Calculated properties

(001)-oriented orthorhombic PtRu₂ surface (Immm, orthorhombic), 8.3 Å film
functional: r2SCAN+D3(BJ)-ATM
calculated energy gap: 0.00 eV